{"compound": "tetragonal ordered Hf0.5Zr0.5N", "space_group": "P4/mmm", "method": "r²SCAN", "wavenumber of the lowest-lying optical phonon at the Brillouin zone centre (negative if imaginary) [cm⁻¹]": 176.1}